First-principles data

Task: estimate the r²SCAN+rVV10 result for polar orthorhombic (Pca21) ZrO2 with Zn on 3.12% of the cation sites and compensating vacancies on 1.56% of the O sites (clamped to the polar phase's (001) plane at 0% biaxial strain, in its own lowest orientation, one quasi-random Zr31ZnO63 cell).
Answer: average Bader charge per Zn atom 1.36 e, average Bader charge per Zr atom 2.69 e and average Bader charge per O atom -1.34 e

Task: estimate the r²SCAN+rVV10 result for NaCl-type ZnO with Ce on 2.08% of cation sites, compensated by 2.08% cation-site vacancies (stress-free, one quasi-random Zn46CeO48 cell).
Answer: average Bader charge per Zn atom 1.33 e, average Bader charge per Ce atom 2.28 e and average Bader charge per O atom -1.33 e

Task: estimate the r²SCAN+rVV10 result for B3-type ZnO with cation-site occupancies of 8.33% Li and 8.33% Al (stress-free, one quasi-random Zn40Li4Al4O48 cell).
Answer: average Bader charge per Zn atom 1.28 e, average Bader charge per Al atom 2.56 e, average Bader charge per Li atom 0.89 e and average Bader charge per O atom -1.35 e

Q: What does r²SCAN+rVV10 give for h-BN-like Zn0.67Mg0.33O with 4.17% Al and 2.08% compensating vacancies on the cation sublattice, constrained to be planar (stress-free, one quasi-random Zn29Mg16Al2O48 cell)?
A: The average Bader charge per Zn atom is 1.30 e, the average Bader charge per Mg atom is 1.74 e, the average Bader charge per Al atom is 2.58 e and the average Bader charge per O atom is -1.48 e.